Simulation summary

[RPBE on rescaled r²SCAN geometries] HfN in Fm-3m, free-standing 0.61 nm diameter [111] nanowire, 20 atoms per repeat, as Hf10N10, in a competing spin state with moments of up to 0.16 μB that sum to 1.01 μB (remark: partly reconstructed from the ideal cut): energy per 20-atom cell relative to the spin state with moments of up to 0.17 μB summing to 0.81 μB = 0.068 eV